Calculated properties

| compound | space group | system | functional | remark | result |
|---|---|---|---|---|---|
| Al | Fm-3m, No. 225 | adsorbed F* on the (111) facet, unreconstructed, with the B step (close-packed, with a triangular microfacet), on the vicinal (332) surface with terraces 13.1 Å wide, one F per 8.5 Å of step, with F at the step, bonded to 2 Al of the step's edge | RPBE on rescaled PBEsol geometries | not checked against measurements | E − E(most stable terrace site) -0.14 eV |
| amorphous InGaZnO_x (In/Ga/Zn molar ratio 2/1/3) | - | O atom (bonded to 1 In, 1 Ga and 2 Zn; 2.66 Å from the defect) at an O vacancy holding one H (charge -1; as H on metal; the missing O was bonded to 2 In and 1 Ga; nearest metals In at 1.9 Å, Ga at 1.9 Å, In at 2.4 Å, Zn at 2.6 Å and Zn at 3.3 Å) | HSE06 on r2SCAN geometries | such values missed their lab check; a learned potential made the glass; it may ionize in a larger cell; metals trap two of the electrons, and in HSE06 such forms are almost never as stable as charge +1 | C_Q(¹⁷O) 2.28 MHz |
| Ga2O3 in the amorphous state | - | Ga atom (bonded to 4 O at 1.80 to 1.85 Å) (the lower in coupling of 2 such), defect-free, quenched sample 6 | r2SCAN with semicore states | such values missed their lab check; a learned potential made the glass | ⁷¹Ga C_Q -13.7 MHz |
| intermediate in the aqueous cleavage of the Si-Cl bond of Si(SiH3)3-Cl (a cluster model of silicon after a halogen's etch) by water | - | 2 further explicit waters, in pure water, associative path; at this point: adduct | ωB97M-V/SMD//B3LYP-D4 | - | WBI of the Si–Cl bond to the leaving group 0.35; central Si atomic charge (IAO) 0.33 e; q_IAO(leaving Cl) -0.65 e; bond order (Wiberg) of the new Si–O linkage 0.41 |